At the r2SCAN level, AlNbO4 (P2_1, no. 4) shows a calculated band gap of 3.0 eV.

According to PBEsol, TaTi2MoCN3 (P3m1, no. 156) (same cell size and shape as TaMoW2CN3) has a calculated band gap of 0.0 eV.